Simulation summary

compound & symmetry & system & functional & remark & result \\
\hline
rhombohedral SrCaCuZn & R3m & - & r²SCAN+rVV10 & - & geometric thickness of one layer (without vdW radii) 3.84 angstrom; strain ε of the layer when freed from the bulk 0.5 %; interlayer spacing in the crystal 7.50 angstrom; shortest distance between atoms in adjacent layers 4.32 angstrom \\
β-Si3N4 & P63/m & Va_N center, 2c site (1/3, 2/3, 0.25) & hybrid DFT (HSE06) & further charges may be stable & emission linewidth at 300 K for electron capture by the +1 charge state 0.70 eV \\
orthorhombic ScGe & Cmcm & neutral Va_Ge center, Ge-rich conditions & DFT (r2SCAN) & - & formation energy E_f 2.4 eV \\
wurtzite GaN & - & As_N-Zn_Ga associate & hybrid DFT (HSE06) & As_N–Zn_Ga can rearrange into a lower defect & trap level Et − Ev (+/0) 0.42 eV; trap depth Ec − Et (+/0) 2.77 eV; trap level Et − Ev (0/−) 1.45 eV; trap depth Ec − Et (0/−) 1.74 eV \\
cubic Ba2SrSeO6 & Fm-3m & Va_Ba center, Δμ at the growth limit of lowest defect ΔHf & r²SCAN with HSE06 band edges & - & midgap formation energy 1.51 eV \\
orthorhombic InS & Pnnm & neutral Va_In center, In-rich conditions & DFT (r2SCAN) & - & formation energy E_f 3.9 eV \\
monoclinic BiTa3O9 & P21/m & - & DFT (r2SCAN) & - & formation energy from the elements -2.8 eV per atom \\
LiNbO3-type ZnGeO3 & R3c & Zn vacancy & hybrid DFT (HSE06) & - & trap level Et − Ev (2+/+) 0.34 eV; trap depth Ec − Et (2+/+) 3.33 eV \\
tetragonal La4SnBi2 & I-42d & (0 0 1) surface plane, terminated by a half layer of La over Sn & r²SCAN+rVV10 & - & workfunction 2.8 eV \\
chalcopyrite AgGaS2 & - & Ga_S center & r²SCAN with HSE06 band edges & further charges may be stable & emission FWHM at 300 K for hole capture in charge state 0 0.28 eV \\
tetragonal Mg8Ga & I4/mmm & (3 0 1) surface plane, terminated by Mg8Ga over Mg8Ga & DFT (r2SCAN) & - & γ_surf 0.6 J m-2 \\
HfZrO4 & Pc & Sr on Hf's site next to Ta on Hf's site, an ordered alloy & hybrid DFT (HSE06) & - & association energy for (Sr_Hf-Ta_Hf)^- from Sr_Hf^2- + Ta_Hf^+ (positive means attraction) 0.47 eV; association energy for (Sr_Hf-Ta_Hf)^2- from Sr_Hf^2- + Ta_Hf^0 (positive means attraction) 0.10 eV; association energy for (Sr_Hf-Ta_Hf)^3- from Sr_Hf^2- + Ta_Hf^- (positive means attraction) -0.10 eV \\